DFT results

alpha-BeCl2 (space group Ibam) was studied in r2SCAN+D3(BJ) (remark: without LO-TO splitting), where its top zone-centre optical mode equals 693 cm-1.
MgSiF6 (space group R-3) was studied in r2SCAN (remark: without LO-TO splitting), where its top zone-centre optical mode equals 728 cm-1.
CaP4 (space group P21/c) was studied in PBEsol (remark: without LO-TO splitting), where its top zone-centre optical mode equals 476 cm-1.
Within r2SCAN, Li3SbSe4 (space group I-42m) (remark: without LO-TO splitting) is found to have a top zone-centre optical mode of 355 cm-1.
Within PBEsol, Y3ZrO (space group Pm-3m) (remark: without LO-TO splitting) is found to have a top zone-centre optical mode of 325 cm-1.
Within GFN1-xTB (tight binding), Ga4As2BiP (space group I-4) (remark: without LO-TO splitting) is found to have a top zone-centre optical mode of 258 cm-1.
CsCl-type NiMn was studied in HSE06 (remark: without LO-TO splitting), where its top zone-centre optical mode equals 256 cm-1.
Be6S5O (space group P31m) (+1.6% biaxial strain in the (0001) plane) was studied in r2SCAN+D3(BJ) (remark: without LO-TO splitting), where its top zone-centre optical mode equals 671 cm-1.
hcp Hf (space group P63/mmc) (+1% biaxial strain in the (10-10) plane) was studied in PET-MAD-S 1.6 (machine-learned potential) (remark: without LO-TO splitting), where its top zone-centre optical mode equals 101 cm-1.
SrMg2InSn (space group I4mm) was studied in PET-OMAD-S (machine-learned potential) (remark: without LO-TO splitting), where its top zone-centre optical mode equals 231 cm-1.
Hf2ZrRh (space group P4/mmm) was studied in PBEsol (remark: without LO-TO splitting), where its top zone-centre optical mode equals 188 cm-1.
Within MACE-MPA-0 (machine-learned potential), Ta5Hg (space group P4/mmm) (in the Zr5Hg lattice) (remark: without LO-TO splitting) is found to have a top zone-centre optical mode of 143 cm-1.